According to LDA, the Co-Rh-Zn compound Co4Rh5Zn (space group P4/mmm) has a total magnetic moment per atom of 0.83 μ_B/atom.
At the HSE level, SrCo3 (space group R-3m) (on the lattice of SrCu3) shows a total magnetic moment per atom of 1.29 μ_B/atom.
At the HSEsol level, the Cr-Ru-Ir-Ga compound CrRuIrGa (space group R3m) (uniaxial [1-100] strain of -1%) shows a total magnetic moment per atom of 0.00 μ_B/atom.
According to optB88-vdW, BaFeNiP2 (barium iron nickel phosphide) (space group F222) has a total magnetic moment per atom of 0.00 μ_B/atom.
According to GGA-PBEsol, Rh5Ni3 (space group Cmmm) (on the lattice of Cu5Ni3) has a total magnetic moment per atom of 0.14 μ_B/atom.
According to r²SCAN, La2NiVO6 (lanthanum nickel vanadium oxide) (space group R-3) (at a pressure of 1.5 GPa) has a total magnetic moment per atom of 0.10 μ_B/atom.
According to MS-B86bl, VZrS3Se (space group Pm) (uniaxial [010] strain of +1.5%) has a total magnetic moment per atom of 0.17 μ_B/atom.
At the PBEsol+SOC level, the Co-Ag-Ni compound Co2AgNi (space group P4/mmm) shows a total magnetic moment per atom of 0.99 μ_B/atom.
According to vdW-DF-C09, PdNi2CoIn2 (space group Cmmm) has a total magnetic moment per atom of 0.44 μ_B/atom.
At the GGA-PBEsol level, L12 Ni3Pt (uniaxial [110] strain of +3%, laterally clamped) shows a total magnetic moment per atom of 0.64 μ_B/atom. Experimentally, unstrained Ni3Pt (Cu3Au type, Pm-3m) has a saturation moment per atom of 0.415 μB (0 K, ordered state).
At the PBEsol+SOC level, GdSn (space group Pm-3m) (on the lattice of LaSn) shows a total magnetic moment per atom of 3.53 μ_B/atom.
According to LDA, the Fe-Sn compound Fe5Sn (space group P-3m1) (-4.5% isotropic strain within the (0001) plane) has a total magnetic moment per atom of 1.67 μ_B/atom.
At the r²SCAN level, the Fe-Mn-Ni compound Fe5MnNi6 (space group Immm) shows a total magnetic moment per atom of 1.78 μ_B/atom.
According to WC, the Cr-Ir compound CrIr3 (space group Pm-3m) (uniaxial [111] strain of +0.75%) has a total magnetic moment per atom of 0.28 μ_B/atom.
According to r²SCAN, the Fe-Pd compound Fe7Pd9 (space group I4/mmm) (remark: not the ground state) has a total magnetic moment per atom of 0.28 μ_B/atom.
At the r²SCAN level, Mn5AlSi4 (space group P4/mmm) shows a total magnetic moment per atom of 0.67 μ_B/atom.
At the GGA-PBEsol level, the Sc-Co-Pd-Zn compound Sc4Co2PdZn (space group R-3m) (FM spin arrangement) shows a total magnetic moment per atom of 0.00 μ_B/atom.
According to GGA-PBEsol, ScCoF6 (space group R-3) has a total magnetic moment per atom of 0.50 μ_B/atom.
According to r²SCAN, the Pt-Pd-Ni compound PtPd5Ni6 (space group Pmm2) has a total magnetic moment per atom of 0.58 μ_B/atom.
According to DD-RSH-CAM, K2MnBr4 (potassium manganese bromide) (space group I4/mmm) (constrained to the Rb2MnBr4 lattice) has a total magnetic moment per atom of 0.71 μ_B/atom.
At the GGA-PBEsol level, Ti5MoCu4 (space group P4/mmm) (on the lattice of Ti5MoRu4) shows a total magnetic moment per atom of 0.25 μ_B/atom.
According to MS2, BaLaRu2O6 (barium lanthanum ruthenium oxide) (space group P4/mmm) has a total magnetic moment per atom of 0.30 μ_B/atom.
At the LDA level, the Fe-Co-Al compound Fe2Co2Al (space group R-3m) shows a total magnetic moment per atom of 1.43 μ_B/atom.
According to GGA-PBEsol, NbNiCo2 (space group P4/mmm) has a total magnetic moment per atom of 0.19 μ_B/atom.